Simulation summary

Within DFT-HSE06, a B-for-Si substitution neighboring a N-for-O substitution (BSi–NO) in low quartz (SiO₂) (charge 0, spin 1, about C1 symmetry, nucleus: O with 2 Si at 1.59 to 1.62 Å, 2.73 Å from the atom with the most spin) (remark: the ground state is unsure; HSE06, which gave the structure, may spread the hole too far) is found to have an isotropic part of the ¹⁷O hyperfine tensor of -0.85 MHz, a ¹⁷O anisotropic HFCC A_aniso (A∥ = A_iso + 2A_aniso) of -2.43 MHz, a ¹⁷O quadrupole coupling constant of -5.40 MHz, an electric field gradient asymmetry parameter of 0.28, a local spin population from Voronoi analysis of 0.028 electrons and an atomic p spin population ρp (PAW sphere) of 0.025 electrons.